At the ωB97X-D3(BJ) level, the gas-phase ligand exchange RhF6 + Zn(C2H5)2 → Rh(C2H5)F5 + Zn(C2H5)F (remark: a species has a lower, rearranged form; a species is a high-lying quartet, not what would really form) shows a length of the newly formed Rh–C bond in the first product of 2.31 Å, a Mayer bond order between the newly bonded Rh and C atoms in the first product of 0.56 and a Hirshfeld charge q(Rh) in the first product of 0.84 e.
According to ωB97M-V/C-PCM//B3LYP-D4, the aqueous-phase reaction of OH⁻ with Si(SiH3)(OH)2-SiH3 (Si cluster model) that breaks the Si-Si bond (1 further explicit water, etchant at 1 mol/L, associative path) (remark: this method missed its lab check; with so few waters the barrier may be far off) has a largest free energy barrier at 25 °C measured from the reactants or any preceding minimum of 39.5 kJ mol⁻¹ and a log10 of the Eyring rate constant per bond (s⁻¹) at 25 °C and 1 M etchant of 5.9.
At the rev-vdW-DF2 level, CH3C(CH3)OH on Pt(111) shows a q_ads (Bader) of 0.17 e, an adsorption-induced work function change at a coverage of one adsorbate per 1.29 nm² of -0.59 eV and a highest harmonic wavenumber of the adsorbate of 3460 cm^-1.
At the r²SCAN on r²SCAN+rVV10 geometries level, the reaction Si-CH3 + HBr → Si-Br + CH4 of one molecule with one Si-CH3 bond in low-k organosilicate glass (SiCOH) with a 1:3 CH3:Si ratio (Si30C10O55H30 supercell) (mean over 3 typical bonds) (remark: barely checked against measurements; the glass is a bond-switching model; probably about 0.2 eV too low, to judge by coupled cluster on molecules) shows a reaction barrier measured from the free molecule and the empty glass of 1.99 eV and an Ea (from the molecule's lowest state next to the bond) of 1.81 eV.
According to RPBE on rescaled r²SCAN geometries, He_i diffusion in Si2 W1 (I4/mmm, No. 139) (remark: not checked against measurements) has an activation barrier for 3D migration neglecting zero-point vibrational energy of 1.39 eV and a ZPE-corrected 3D migration barrier (ZPE from r2SCAN) of 1.37 eV.
At the DFT-PBEsol level, an ordered alloy with B substituting for 1 of 8 Al atoms in Al1 N1 (P6_3mc, No. 186) (wurtzite structure, neutral Al7BN8 cell of symmetry P3m1, in tension along [0001], other stresses relaxed) (remark: the structure may change to another form before the highest stress) shows a true tensile stress at 22.8% strain of 32.7 GPa.
According to HSE06 on r²SCAN geometries, an O atom (bonded to 1 In and 3 Zn at 1.89 to 2.11 Å) in amorphous indium gallium zinc oxide with an atomic ratio of In:Ga:Zn = 2:1:3 (defect-free, quenched sample 4) (remark: such values missed their lab check; a learned potential made the glass) has an electric quadrupole coupling constant C_Q of the O-17 nucleus of 2.37 MHz.
According to RPBE on r²SCAN geometries, scandium diffusing by the vacancy mechanism in C1 Zr1 (Fm-3m, No. 225) (on Zr's site, paired with a vacancy of Zr) (remark: not checked against measurements) has a solute–vacancy binding energy (positive = attractive) of 0.84 eV.
According to DFT-r2SCAN, a regular Si-Si bond with added N near the interface of Si4O5N2 on Si(001) (1.0 Å into the Si from interface 1) (remark: one site in one model; the same calculation in HSE06 missed its lab check) has a 0/-1 CTL with respect to the VBM of Si of 0.16 eV.
At the RPBE + harmonic transition-state theory on rescaled r²SCAN geometries and vibrations level, P_i diffusion in Si2 V1 (P6_222, No. 180) (on the way P takes a site of Si and pushes that atom out, in the fastest direction, along [001], under 1 bar of P2, as if the solution stayed dilute and no compound formed) (remark: not checked against measurements; one saddle of the network is mostly a move of host atoms, with an assumed prefactor; a lower path may have been missed) shows a log10 permeability in atoms/(m·s) at 100 °C of -43.2, a log10 permeability in atoms/(m·s) at 400 °C of -16.1 and a log10 permeability in atoms/(m·s) at 800 °C of -3.6.
At the r²SCAN+rVV10//rev-vdW-DF2 level, the reaction TiCpCl3* → TiCl3* + (Cp)* on Al-terminated γ-TiAl(110) precovered with 19.0 Ti per nm² (1.37 nm² cell) (remark: the same calculation in rev-vdW-DF2 missed its lab check on clean surfaces' barriers; the barrier may be far too high, as the path may not begin at the reactant's lowest pose; the surface itself rearranges; the layer rearranges into a lower form than its reference; the path may rise further; only an estimate, as no saddle converged; the slab's lower magnetic state isn't used) shows an ETS − E(gas-phase reactant) of -5.76 eV.
At the r²SCAN+rVV10//rev-vdW-DF2 level, the reaction Ti(N(CH3)2)Cl* → TiCl* + N(CH3)2* on Si/Ti-terminated C54-TiSi2(131) (axes a < b < c) (remark: this method puts whole depositions too far uphill) shows a ΔEr (each adsorbed species calculated separately) of 1.19 eV.
According to G0W0@ωB97X-D3(BJ)//ωB97X-D3(BJ), gaseous CoCp(chd) (name: (1,3-cyclohexadiene)(cyclopentadienyl)cobalt) (remark: not checked against measurements) has a binding energy of occupied level 19, counted from the highest, with levels of like energy grouped of 17.5 eV, a binding energy of occupied level 20, counted from the highest, with levels of like energy grouped of 17.9 eV, a binding energy of occupied level 21, counted from the highest, with levels of like energy grouped of 19.2 eV, a binding energy of occupied level 22, counted from the highest, with levels of like energy grouped of 19.7 eV, a binding energy of occupied level 23, counted from the highest, with levels of like energy grouped of 22.4 eV and a binding energy of occupied level 24, counted from the highest, with levels of like energy grouped of 22.9 eV.
According to DFT-r2SCAN, an isolated 3.02 nm thick (0001) slab of Mo1 P1 (P-6m2, No. 187) (19 atomic layers, both faces Mo-terminated, with 5.5 N atoms/nm² adsorbed in an ordered layer on the top face, 300 K, current along [11-20]) (remark: not checked against measurements) has a ballistic conductance per unit width at E − EF = -0.2 eV of 18.6 G₀/nm, a ballistic conductance per unit width at E − EF = -0.1 eV of 20.0 G₀/nm, a ballistic conductance per unit width at E − EF = +0.1 eV of 18.2 G₀/nm and a ballistic conductance per unit width at E − EF = +0.2 eV of 17.3 G₀/nm.
At the r²SCAN molecular dynamics level, the recoil ejection of In from the surface of surface of amorphous InGaZnO4, initially bare, where 7.7 O per nm² are each replaced by 2 F (kick along the outward normal to the In atom, which has 2 In-O and 4 In-F bonds to the surface and lies 1.78 Å below the highest atom, 1.16 nm² cell at 0 K, one trajectory after a recoil of 8.822 eV) (remark: may be off, as the trajectory didn't conserve energy well; a learned potential made the glass) shows a θ of ejected InF3 (from the normal, on clearing the surface) of 18 degrees, a lateral kinetic energy of InF3 as it clears the surface of 0.05 eV, a rotation-vibration kinetic energy of the InF3 fragment as it breaks free of the surface of 0.83 eV, a slab kinetic energy at the moment of InF3 escape of 1.05 eV and a maximum atomic displacement in the slab as the InF3 clears the surface of 0.98 Å.
According to rev-vdW-DF2, an otherwise bare IrO2(110) slab with adsorbed ethanethiol (coverage 0.83 per nm², intact) (remark: the same calculation in r2SCAN+rVV10 missed its lab check; the thin slab distorts; at best metastable, as a reacted form is lower in r2SCAN+rVV10) has an adsorption energy E_ads (negative = exothermic) of -2.73 eV.
At the DFT-r2SCAN level, an In atom (bonded to 7 O; 3.61 Å from the defect) at interstitial H (charge -1; as H on metal; nearest metals Ga at 1.7 Å, In at 2.2 Å, In at 2.8 Å, Ga at 2.9 Å and Ga at 3.1 Å) in amorphous In-Ga mixed oxide with a molar In-to-Ga ratio of 2:1 (remark: such values missed their lab check, which had only other elements; a learned potential made the glass; the structure isn't a minimum in HSE06; usually not the lowest form at this charge) shows a nuclear quadrupole interaction constant C_Q(¹¹⁵In) of -235 MHz and an electric field gradient asymmetry parameter of 0.62.
According to ωB97M-V//r²SCAN+rVV10, MeOH adsorbed on bare Ge(111), with adatoms and rest atoms (2×2) (coverage 0.60 per nm², intact) (remark: the same calculation in r2SCAN+rVV10 missed its lab check) has an adsorption energy E_ads (negative = exothermic) of -0.40 eV.
According to DFT-PBEsol, Hf0.5Zr0.5O2 in the monoclinic P21/c phase, anion-doped with Se on 1.56% of anion sites (stress-free, one quasi-random Hf16Zr16O63Se cell) (remark: not checked against measurements) has a calculated band gap Eg (counting any defect levels) of 2.7 eV.
According to RPBE, an isolated Ti adatom at a close-packed step edge of Ni(100) (remark: the same calculation in r2SCAN+rVV10 missed its lab check on barriers) has a hopping activation energy on the upper side of the step, on the terrace of 0.636 eV, a diffusion barrier for hopping along the lower step edge of 0.377 eV, a hopping barrier for interlayer transport down the step, measured from the upper-edge site of 1.175 eV, an ES barrier for descent by hopping, E_saddle(step) − E_saddle(terrace) of 0.718 eV, an Eex for descent of the step (from the upper edge) of 0.457 eV and a step-edge (Ehrlich–Schwoebel) barrier for interlayer exchange, descent saddle minus terrace saddle of 0.000 eV.
At the HSE06 on r²SCAN geometries level, an O atom (bonded to 3 In and 1 Ga; 3.18 Å from the defect) at an O vacancy (charge 0; the missing O was bonded to 2 Ga; nearest metals Ga at 1.6 Å, Ga at 1.7 Å, Ga at 2.6 Å, In at 3.3 Å and In at 3.5 Å) in amorphous In-Ga mixed oxide with a molar In-to-Ga ratio of 1:2 (remark: such values missed their lab check; a learned potential made the glass) shows an electric quadrupole coupling constant C_Q of the O-17 nucleus of 1.55 MHz.
According to LAK on r²SCAN geometries, an O atom (bonded to 3 In and 1 Ga; 2.63 Å from the defect) at an O vacancy holding one H (charge +1; as H on metal; the missing O was bonded to 3 In and 1 Ga; nearest metals In at 2.1 Å, Ga at 2.2 Å, In at 2.2 Å, In at 2.5 Å and In at 3.4 Å) in amorphous In-Ga oxide (In:Ga = 3:1) (remark: such values missed their lab check; a learned potential made the glass) has an electric quadrupole coupling constant C_Q of the O-17 nucleus of -2.18 MHz.
According to DFT-r2SCAN, the F-decorated V_N near the interface between Al2O3 and GaN(0001) (0.9 Å into the GaN from interface 2, the N face, (000-1), of GaN against Al2O3) (remark: one site in one model; one charge is only metastable; the same calculation in HSE06 missed its lab check) has a trap energy ET − EV for the +2/+1 transition, with respect to the GaN valence band of 2.58 eV.
At the r²SCAN on HSE06 geometries level, a pair made of a nitrogen substitutional on arsenic and a selenium substitutional on arsenic in As1 Ga1 (charge 0, spin 1/2, about Cs symmetry, nucleus: Ga with 1 N at 2.07 Å and 3 As at 2.49 to 2.50 Å, 3.29 Å from the atom with the most spin) (remark: this charge is never the stable one; the cell is far too small for this state; rough, as it's sensitive to the k-mesh; the isotropic part lacks core polarization; in a test radical the isotropic part was over 25% off the all-electron value) shows a gallium-69 contact hyperfine constant of 132 MHz and an axial hyperfine coupling constant b of ⁶⁹Ga (with A∥ = a + 2b) of 4.45 MHz.
At the r²SCAN+rVV10//rev-vdW-DF2 level, Rh(acac)3 on the Al-covered Rh(111) surface (Al coverage 11.4 nm⁻²) (1.57 nm² cell, acac: acetylacetonate) (remark: the same calculation in rev-vdW-DF2 missed its lab check on clean surfaces; the surface itself rearranges; the layer has a lower arrangement that the search missed; the search may have missed a lower arrangement of the layer; the slab's lower magnetic state isn't used) shows an E_ads (negative if bound) of -4.16 eV and a change in adsorption energy relative to the clean surface (positive = weaker binding) of -0.89 eV.
At the RPBE//rev-vdW-DF2 level, the reaction RuCp2* → Ru(Cp)* + (Cp)* on Ru(10-15) precovered with 8.9 O per nm² (1.69 nm² cell) (remark: the layer has a lower arrangement that the search missed; the layer rearranges into a higher form than its reference, and a lower one may exist; the search may have missed a lower arrangement of the layer) shows an ETS − E(gas-phase reactant) of 1.57 eV and an ETS(covered) − ETS(clean), both relative to the gas phase of 2.03 eV.
At the LAK on r²SCAN geometries level, cubic BN (F-43m) with Cd at 1.56% of the B positions and a dopant density of 1.3 × 10²¹ /cm³ (periodic array of neutral dopants, at the undoped r2SCAN lattice, no spin-orbit coupling) (remark: not checked against measurements) shows a supercell magnetic moment per dopant atom of 1 Bohr magnetons, a magnetisation projected onto the Cd atom of 0.15 Bohr magnetons and a magnetic moment μNN on the neighbors of Cd of 0.47 Bohr magnetons.
According to DD-r²SCAN, a pair made of a phosphorus substitutional on nitrogen and the hydrogen interstitial in Ga1 N1 (net spin 1 μB at charge 0 and 0 μB at charge -1, in a metastable form at charge -1) (remark: one charge is never the lowest (negative U); such values missed their lab check) has a 0 K emission peak width (FWHM) for capture of a VBM hole by the -1 charge state of 0.45 eV.
According to DFT-HSE06, an N vacancy near the interface of SiO2 on Si3N4 (model 2) (2.2 Å into the amorphous Si3N4 from interface 2, at a site bonded to 3 Si, Fermi level at the VBM of amorphous Si3N4, against N2 molecules) (remark: one site in one model; the defect moves or rebonds away from this site; not checked against measurements) has a ΔEf, charge state -3 of 14.86 eV.
At the r²SCAN on HSE06 geometries level, a pair made of a nitrogen substitutional on oxygen and a scandium substitutional on hafnium in ferroelectric orthorhombic HfO2 (charge +1, spin 1/2, on the O site with 3 Hf at a mean 2.10 Å, about C1 symmetry, nucleus: Hf with 7 O at 2.09 to 2.29 Å, 3.08 Å from the atom with the most spin) (remark: the electron may be partly the host's own) shows a spin-up minus spin-down electron count in the atom's Voronoi cell of 0.009 electrons.
At the r²SCAN-D4//ωB97X-D3(BJ) level, the reactant complex of the gas-phase abstraction Cu(P(CH3)3)(acac) + NH2 → Cu(CH3C(O)CHC(CH2)O)(P(CH3)3) + NH3 (doublet; acac: acetylacetonate) (remark: not checked against measurements) shows a H − H(separated reactants) at 298 K of -117.0 kJ mol⁻¹.
At the ωB97M-V/SMD//B3LYP-D4 level, the reaction between H3PO4 and Ge(GeH3)3(OGeH3) in aqueous solution giving P(O)(OH)2(OGe(GeH3)3) and GeH3(OH) (undissociated molecules at 1 mol/L in pure water, no explicit solvent) (remark: checked against only a few measurements) shows a Gibbs free energy of reaction at 25 °C of -22.3 kJ mol⁻¹ and an electronic energy change of the reaction of -27.6 kJ mol⁻¹.